First-principles data

amorphous HfO2 surface with an OH density of 6.7 nm⁻², tetrakis(dimethylamido)hafnium adsorbed on a full inhibitor layer of FC6H4NH2 (bound by FC6H4NH2 + OH* → C6H5NF* + H2O; 3.3 per nm²), less one molecule per cell,, 1.19 nm² supercell by ωB97M-V//r²SCAN+rVV10 (remark: not checked against measurements; one patch of a glass that a learned potential made) => energy of molecular adsorption, with negative values meaning bound -1.30 eV
bare Cu(111), full inhibitor layer of isopropanol (bound by iPrOH → C3H7O* + ½ H2), 1.48 nm² cell, 3.4 molecules per nm² by r²SCAN+rVV10 (remark: this method missed its lab check on layers' densities and losses) => average ΔE of reaction per molecule -0.67 eV
clean TiN(100), MoO2Cl2 adsorbed on a full inhibitor layer of p-toluidine (bound by toluidine → C7H8N* + ½ H2; 5.6 per nm²), less one molecule per cell,, 1.78 nm² supercell by transition-state theory on optB88-vdW//r²SCAN+rVV10 (remark: not checked against measurements; it binds more strongly between the inhibitors; with estimated vibrations) => log10 of the first-order rate constant for molecular desorption in s⁻¹ at 250 °C 11.5, log10 of the first-order rate constant for molecular desorption in s⁻¹ at 400 °C 12.6
bare Co(0001) slab, reaction Ru(tmm)(CO)3 → Ru(tmm)(CO)2* + CO* (Ru(tmm)(CO)3 = tricarbonyl(trimethylenemethane)ruthenium) at a full inhibitor layer of butylphosphonic acid (bound by BuPO3H2 → PC4H10O3* + ½ H2; 5.4 per nm²), surface cell area 1.47 nm², p = 10 Pa by transition-state theory on rev-vdW-DF2//r²SCAN+rVV10 (remark: not checked against measurements; a surface atom is drawn up, over an unknown barrier; from a constrained structure, not a true saddle; with estimated vibrations) => activation energy of the reaction from the adsorbed state, from the local Arrhenius slope at 250 °C 4.45 eV, log10(k/s⁻¹) from the adsorbed state at 250 °C -30.4, log10 of the reactive sticking probability at 250 °C -46.3
bare Mo(110) versus α-cristobalite SiO2(101) with 4.9 Si-H per nm², initial uptake of Mo(CO)6 with no inhibitor, gas-phase precursor at a pressure of 10 Pa by transition-state theory on rev-vdW-DF2//r²SCAN+rVV10 (no better than guessing on published processes) (remark: this method missed its lab check on sticking probabilities; first steps on ideal surfaces, not a film's selectivity; this approach missed its lab check on selectivity; uptake on H-terminated cristobalite may be too low; uptake on Mo(110) may be too high) => log10 of the uptake rate on Mo(110) over that on H-terminated cristobalite (150 °C) 19.6, log10 of the uptake rate on Mo(110) over that on H-terminated cristobalite (250 °C) 16.4, log10 of the uptake rate on Mo(110) over that on H-terminated cristobalite (350 °C) 14.3
bare Ru(0001) slab, tetrakis(dimethylamido)hafnium adsorbed on a full inhibitor layer of butylsilane (bound by SiH3(nBu) → SiC4H10* + H2; 6.3 per nm²), 1.57 nm² supercell by transition-state theory on optB88-vdW//r²SCAN+rVV10 (remark: not checked against measurements; the reference layer relaxed to a lower form; with estimated vibrations) => log10 of the first-order rate constant for molecular desorption in s⁻¹ at 150 °C 10.1, log10 of the first-order rate constant for molecular desorption in s⁻¹ at 250 °C 11.8, log10 of the first-order rate constant for molecular desorption in s⁻¹ at 350 °C 13.0
pristine cubic TaN(100), distorted, inhibitor layer of (dimethylamino)trimethylsilane (bound by SiMe3(NMe2) → SiC5H14N* + ½ H2), 0.6 molecules per nm² in a 1.54 nm² surface cell by r²SCAN+rVV10 (remark: its electronic state is in doubt) => van der Waals footprint of the molecules as a fraction of the surface area 0.28, diameter of the largest opening between the molecules 9.7 angstrom, mean top-atom height of the adsorbed molecules above the surface 4.9 angstrom
non-crystalline Si3N4 with 4.3 surface NH2 and 4.3 surface NH per square nanometer, Mo(CO)6 adsorbed on a full inhibitor layer of octylphosphonic acid (bound by OctPO3H2 + NH2* → PC8H18O3* + NH3; 4.3 per nm²), surface cell area 1.16 nm², p = 10 Pa by transition-state theory on HSE06-D3(BJ)//r²SCAN+rVV10 (remark: not checked against measurements; one patch of a glass that a learned potential made; the slab has a lower form; with estimated vibrations) => lg θeq for molecular adsorption at 250 °C, with no reactions considered -8.4